Computed values

r2SCAN+rVV10 gives the reaction Si-Si + HCl → Si-Cl + H-Si of one molecule with one Si-Si bond in silicon-rich amorphous SiN:H containing 13 at.% hydrogen (modeled as Si$_{52}$N$_{56}$H$_{16}$) (at one 2.44 Å bond picked as typical, with the attacked Si bonded to 3 N and 1 Si, and the leaving Si to 3 N and 1 Si at angles of 90°, 114° and 119° to the bond, at the transition state) (remark: the glass is a bond-switching model) an imag. freq. (rest of host fixed) of 452 cm-1, a distance of the leaving Si from the Si under attack of 2.67 Å, a r(Si_attacked–Cl_molecule) of 2.86 Å, a Cl(molecule)–H(transferred) distance of 1.32 Å and a leaving Si–transferred H separation of 2.19 Å.

transition-state theory on RPBE predicts that a single antimony adatom at an A-type step, with its square microfacet, on Co(0001) (remark: the same calculation in r2SCAN+rVV10 missed its lab check on barriers) has a hopping rate per path along the step edge, at its foot, at 25 °C of 4.5e+06 s⁻¹, a hopping rate per path along the step edge, at its foot, at 100 °C of 6.3e+07 s⁻¹, a hopping rate per path along the step edge, at its foot, at 250 °C of 1.3e+09 s⁻¹ and a hopping rate per path along the step edge, at its foot, at 400 °C of 6.8e+09 s⁻¹.

r2SCAN molecular dynamics gives one impact of a neutral 25 eV Xe atom on reconstructed variant of F-bearing amorphous SiO$_2$ (incident along the normal, aimed at a point 0.1 Å from the highest Si atom, on a line that passes 0.89 Å from F 0.8 Å above the top and 0.10 Å from Si 0.4 Å below the top, slab at 0 K, depths below the host's highest atom, negative above it) (remark: the total energy wasn't well conserved; one trajectory, not a mean; a learned potential made the glass) a kinetic energy (KE) of the bombarding particle after 101.4 fs of 0.75 eV, a kinetic energy (KE) of the bombarding particle after 184 fs of 0.04 eV, a kinetic energy (KE) of the bombarding particle after 267.2 fs of 0.19 eV, a kinetic energy (KE) of the bombarding particle after 392.2 fs of 0.58 eV and a kinetic energy (KE) of the bombarding particle after 472.9 fs of 0.57 eV.

r2SCAN ΔSCF predicts that Al on Si's site next to interstitial H in 4H-SiC (P63mc) (4H polytype, charge 0, on the Si site with 4 C at 1.88 to 1.89 Å, atom: C with 1 H at 1.10 Å and 3 Si at 1.88 to 1.89 Å, 1.1 Å from the defect) (remark: such values missed their lab check; it made C-H's shift too negative) has a C 1s core-level shift relative to the same site in the perfect crystal of 0.65 eV and a C 1s BE shift referenced to the mean over C sites in the pristine host of 0.68 eV.

r²SCAN gives an O atom (bonded to 2 In and 2 Zn; 3.30 Å from the defect) at an O vacancy (charge +2; the missing O was bonded to 1 In and 3 Zn; nearest metals Zn at 2.1 Å, Zn at 2.1 Å, In at 2.5 Å, Zn at 2.8 Å and In at 3.3 Å) in amorphous In-Zn oxide (In:Zn = 1:3) (remark: such values missed their lab check; a learned potential made the glass) a ¹⁷O NMR quadrupolar coupling parameter C_Q of -2.41 MHz and an EFG asymmetry parameter η of 0.28.

LC-ωPBE predicts that a Ga DB (As_2O back-bonded) near Al$_2$O$_3$/GaAs(001) with Ga termination (0.8 Å into the GaAs from interface 1, the upper cation-terminated (001) face of GaAs against Al2O3, total charge 0, reaction: among the atoms of Ga• + HF, a step that breaks As-Ga, Al-O and F-H and forms Al-F) (remark: one path at one site in one model; an end point may not be fully relaxed; not checked against measurements) has a total-energy change from initial to final state of -1.18 eV.

r²SCAN predicts that an O atom (bonded to 3 In; 2.62 Å from the defect) at an O vacancy holding one H (charge +1; as H on metal; the missing O was bonded to 4 In; nearest metals In at 2.2 Å, In at 2.3 Å, In at 2.3 Å, In at 2.4 Å and In at 3.6 Å) in a-In-Ga-O (cation ratio In:Ga = 3:1) (remark: such values missed their lab check; a learned potential made the glass) has a ¹⁷O NMR quadrupolar coupling parameter C_Q of 5.27 MHz and an EFG asymmetry parameter η of 0.38.

HISS predicts that a Ga vacancy near the interface of Al2O3 on In0.5Ga0.5As(110) (5.0 Å into the In0.5Ga0.5As from interface 1, the upper (110) face of In0.5Ga0.5As against Al2O3, at a site bonded to 4 As) (remark: one site in one model; a metastable level in HSE06; the defect moves or rebonds away from this site; not converged with the cell's size; the same calculation in HSE06 missed its lab check) has a +1/0 CTL relative to the In$_{0.5}$Ga$_{0.5}$As VBM of 0.81 eV and a 0/-1 CTL relative to the In$_{0.5}$Ga$_{0.5}$As VBM of 0.66 eV.

r2SCAN on r2SCAN+rVV10 geometries predicts that a surface Ge atom (bonded to 3 Ge, and to O of the adsorbate; 0.7 Å below the adsorbate-free surface's top heavy atom) beside intact adsorbed EtCOOH on clean Ge(100)-p(2×2) with buckled dimers (coverage 0.78 per nm²) has a ground-state partial charge on Ge from Bader analysis of 0.31 e and an atoms-in-molecules (AIM) charge on Ge with the core vacancy present and its charge counted of 0.13 e.

PBEsol on HSE06 geometries predicts that a vacancy of O next to a vacancy of O in ZrSiO4 (I41/amd) (charge +1, spin 1/2, about C2v symmetry, nucleus: Zr with 7 O at 2.05 to 2.25 Å, 3.7 Å from the atom with the most spin, mean of 2 alike) (remark: hardly checked against measurements for such a metal; the orbital term is left out, and may be large; the isotropic part lacks core polarization) has a ⁹¹Zr anisotropic hyperfine coupling constant b (A∥ = a + 2b) of -5.59 MHz.

r²SCAN predicts that a defect pair of the Cu interstitial and a Sc atom occupying a Hf lattice site in baddeleyite-type hafnia (charge -2, atom: O with 1 Cu at 2.00 Å, 2 Hf at 2.11 to 2.12 Å, 1 Sc at 2.12 Å and 1 O at 2.55 Å, 2.0 Å from the defect) has a ground-state q$_{Bader}$(O) of -1.27 e and a Bader charge difference Δq of O (defective minus pristine crystal) of 0.03 e.

r2SCAN+rVV10 predicts that the reaction Ni* + 2 F* + 2 SiI4(g) → Ni vacancy + NiI2(g) + 2 SiFI3(g) at a top Ni atom (originally bonded to 5 F) on NiF2(110) (1.20 nm² cell) (remark: this method missed its lab check on which materials etch) has an overall reaction energy, normalized per atom removed of 2.85 eV.

DD-PBE0 on HSE06 geometries gives a defect pair of Te at a substitutional site and Te at a substitutional site in diamond cubic silicon (charge +1, spin 1/2, about C3v symmetry, nucleus: Si with 4 Si at 2.35 to 2.36 Å, 4.49 Å from the atom with the most spin, mean of 3 alike) (remark: probably depends on the cell's size) a net spin within the atom's Voronoi cell of 0.004 electrons.

optB88-vdW//rev-vdW-DF2 gives the reaction Rh(C2H4)(acac)* → Rh(acac)* + C2H4* on Rh(100) (acac: acetylacetonate) (remark: the same calculation in rev-vdW-DF2 missed its lab check) a reaction barrier measured from the adsorbed reactant of 0.61 eV.

r2SCAN on HSE06 geometries gives a Cu atom occupying a B lattice site in cubic boron nitride (F-43m) (charge +1, spin 3/2, about Td symmetry, nucleus: B with 4 N at 1.55 to 1.56 Å, 5.13 Å from the atom with the most spin, mean of 12 alike) an e²qQ/h for ¹¹B of -0.08 MHz and a net spin within the atom's Voronoi cell of 0.003 electrons.

HSE06 gives a Cd atom occupying a B lattice site in zinc blende boron arsenide (remark: not checked against measurements) a lowest stable charge state of -1 e.

r²SCAN gives an ordered alloy with V substituting for 1 of 16 Mo atoms in molybdenum (Im-3m) (neutral Mo15V cell of symmetry Pm-3m, in tension along [100], other stresses relaxed) an energy relative to the unstrained structure at 15% tensile strain of 295.3 meV/atom and an energy relative to the unstrained structure at 17.5% tensile strain of 361.3 meV/atom.

transition-state theory with Eckart tunneling on PW6B95-D3(BJ)//ωB97X-D3(BJ) predicts that the gas-phase protolysis Si(CH3)(NH2)3 + NH3 → Si(NH2)4 + CH4 (remark: the same calculation in ωB97M-V missed its lab check on rates) has a log10 of the high-pressure-limit rate constant (cm³ molecule⁻¹ s⁻¹) at 100 °C of -39.2, a log10 of the high-pressure-limit rate constant (cm³ molecule⁻¹ s⁻¹) at 200 °C of -34.0, a log10 of the high-pressure-limit rate constant (cm³ molecule⁻¹ s⁻¹) at 300 °C of -30.5 and a log10 of the high-pressure-limit rate constant (cm³ molecule⁻¹ s⁻¹) at 400 °C of -28.0.

HSE06 on r2SCAN geometries predicts that an O atom (bonded to 2 Ga and 1 Zn; 2.95 Å from the defect) at an O vacancy (charge 0; the missing O was bonded to 2 Ga and 1 Zn; nearest metals Ga at 1.5 Å, Ga at 1.6 Å, Zn at 3.3 Å, Ga at 3.3 Å and Ga at 3.5 Å) in amorphous Ga-Zn oxide (Ga:Zn = 2:1) (remark: such values missed their lab check; a learned potential made the glass) has a ¹⁷O NMR quadrupolar coupling parameter C_Q of 4.06 MHz.

HSE06 predicts that a defect pair of the Li interstitial and a Be atom occupying a Ga lattice site in beta-gallium(III) oxide (charge +1, spin 1/2, on the Ga site with 4 O at a mean 1.84 Å, about Cs symmetry, nucleus: O with 1 Be at 1.56 Å and 2 Ga at 1.83 to 1.94 Å, 2.93 Å from the atom with the most spin, mean of 2 alike) has a Fermi contact hyperfine coupling a$_{iso}$ of ¹⁷O of -3.39 MHz, an electron–nuclear dipolar coupling constant T for ¹⁷O (A∥ = A$_{iso}$ + 2T) of -4.51 MHz, a ¹⁷O NQCC of 5.17 MHz, an EFG asymmetry parameter η of 0.57, a net spin within the atom's Voronoi cell of 0.023 electrons and a s-orbital spin population in the atom's PAW sphere of 0.001 electrons.

r²SCAN gives Pb segregated to the coincidence interface between Mo(001) and TiN(001) (one solute atom per 0.79 nm², matched at 8:9 surface cells, rotated by 45°, TiN strained by -0.7% and -0.7%) (remark: not checked against measurements; an idealized interface, with no sites tried inside the TiN) an E$_{seg}$^FS, solute from a bulk substitutional site in Mo to the Mo fracture surface (negative = binding) of -4.23 eV.

HISS predicts that a N atom occupying an O lattice site in alpha-aluminum oxide (net spin 1 μB at charge +2 and 0 μB at charge +1) (remark: the spin is unsure; such values missed their lab check) has an E$_{em}$ for electron capture at q = +2 (vertical, if radiative) of 5.73 eV and an optical ionization energy (vertical) for hole detrapping from charge +2 of 3.71 eV.

RPBE predicts that a 3-atom Mn cluster on H-terminated Ru(0001), H in fcc sites at full monolayer coverage (unreacted with the surface) (remark: the same calculation in r2SCAN+rVV10 missed its lab check; rests on an intact structure that is metastable against reacting with the surface) has a total energy difference, heaped or upright configuration minus flat-lying configuration of 1.06 eV.

r2SCAN+rVV10 predicts that (Ca, Zr)-codoped w-AlN with Ca on 8.33% and Zr on 8.33% of cation sites ((0001) film at +1% biaxial strain, one quasi-random Al40Ca4Zr4N48 cell, lowest unconstrained path found for polarization reversal in 48 formula units) has a transition-state cell volume normalised by the number of cation sites of 22.91 Å3, a c/a at the transition state of 1.557 and a computed electronic band gap (at the transition state) of 2.75 eV.